DFT results

## clean GaAs(111)A-2×2, neutral Te atom on As's site, 1.66 nm² cell
r²SCAN+rVV10 results
remark: this method missed its lab check; may include the trapping of the dopant's carrier
segregation energy from layer 6 to a fourfold site in layer 2, negative if favored: -0.31 eV
E_seg (layer 6 → layer 2, threefold site), negative if favorable: -0.47 eV
fourth-layer segregation energy, referenced to the sixth layer, negative if favourable: -0.19 eV